Compound, Symmetry, Method, Reflection dip wavelength λ_dip [nm], Reflectance at the local minimum of the reflection spectrum [%]
Cu6AuSi2, C2/m, r2SCAN, 450, 52
ZrCuAgAl, F-43m, r2SCAN, 400, 38